Computed values

At the DFT-r2SCAN level, La15Mg4In [#123] shows an average La Bader charge of 0.26 e, an average Mg Bader charge of -0.57 e and an average In Bader charge of -1.67 e.